DFT results

| crystal | space group | functional | remark | heat of formation [eV per atom] | experiment |
|---|---|---|---|---|---|
| RbO₃Cl | R3m, #160 | MACE-MPA-0+D3(BJ) (machine-learned potential) | doubtful: it relaxed to a cell whose proportions differ from the given one's by over 8% | -1.03 | formation enthalpy = -93.8 kcal/mol (298 K) |
| RuCu2Al | F-43m | MACE-MPA-0 (machine-learned potential) | - | -0.16 | - |
| ordered Hf₀.₅Zr₀.₅C | P6̄m2, #187 | optB88-vdW | - | -0.83 | - |
| TiTaWAl₅ | P4/mmm, #123 | DFT (r2SCAN) | - | -0.25 | - |
| TaW₂N₃ | P6̄2m, #189 | DFT (PBEsol) | - | -0.63 | - |
| LaPd | Cmcm | DFT (PBEsol) | - | -0.77 | formation enthalpy = -150 kJ/mol (298 K, high temperature calorimetry) |
| Cr3Si-type Nb₃Sb | - | DFT (PBE) | - | -0.29 | - |
| ordered Rb₀.₇₅Na₀.₂₅Br | Pm3̄m, #221 | PBE+D4 | - | -1.85 | - |
| In₂GaAsSb₂ | I4̄m2, #119 | DFT (LDA) | - | -0.14 | - |
| Tl₂Bi₂Te₃Se | Cm, #8 | PET-OMAD-S (machine-learned potential) | - | -0.31 | - |
| CsCl-type RuSi | - | DFT (r2SCAN) | - | -0.65 | RuSi (phase not stated): formation enthalpy = -67 kJ/mol (298 K) |
| ordered Mg₀.₇₅Cd₀.₂₅Se | P4̄3m, #215 | rev-vdW-DF2 | - | -1.05 | - |
| VPdSi | P4/nmm, #129 | MACE-MPA-0 (machine-learned potential) | - | -0.15 | - |
| NiRuCu₂ | I4/mmm, #139 | DFT (PBEsol) | - | 0.29 | - |
| TaVMoP₃ | P3m1, #156 | PET-OMat-S (machine-learned potential) | - | -0.78 | - |
| GaAlNAs | P3m1, #156 | DFT (r2SCAN) | - | -0.34 | - |
| HfZr₂N₃ | I4/mmm, #139 | DFT (PBEsol) | - | -1.98 | - |
| Ti₄Mo₂CN | P3̄m1, #164 | DFT (r2SCAN) | - | -0.68 | - |
| HfZrCSi | P4/mmm | DFT (r2SCAN) | - | -0.50 | - |
| W2BSi | P-6m2 | DFT (LDA) | doubtful: it includes the strain energy of another functional's geometry | -0.09 | - |
| PdNiSi₄ | P4/mmm, #123 | MACE-MPA-0 (machine-learned potential) | - | -0.26 | - |
| B2 YAu | - | DFT (r2SCAN) | - | -0.94 | - |
| Ga2BP3 | P3m1 | DFT (r2SCAN) | - | -0.26 | - |
| Zr₂HfC | P6₃/mmc, #194 | PET-OMat-S (machine-learned potential) | - | -0.46 | - |